DFT results

[PBEsol] beta-Ga2O3, N substitutional on O (N(O)), -1 charged defect at the triply coordinated O position with two Ga neighbors on tetrahedral sites: shortest N–Ga distance around N (×2) = 1.81 Å, N–Ga bond-stretching stiffness for each of the 2 Ga atoms closest to N = 17.9 eV/Å², 3rd shortest N–Ga interatomic distance = 1.85 Å, spring constant for stretching between nitrogen and the 3rd closest gallium atom = 14.3 eV/Å²
[r2SCAN] GaInO4Zn (space group #160), N substitutional on O (N(O)), uncharged defect, 1 unpaired electron, oxygen position with 3 Ga and 1 Zn in the first shell, ordered lattice: shortest N–Ga distance around N (×3) = 1.93 Å, N–Ga bond-stretching stiffness for each of the 3 Ga atoms closest to N = 10.0 eV/Å², nearest-neighbor N–Zn distance = 2.52 Å, bond-stretching force constant k between N and its nearest Zn neighbor = -0.8 eV/Å²
[r2SCAN] wurtzite GaN: shortest N–Ga distance around N (×4) = 1.95 Å, N–Ga bond-stretching stiffness for each of the 4 Ga atoms closest to N = 8.2 eV/Å²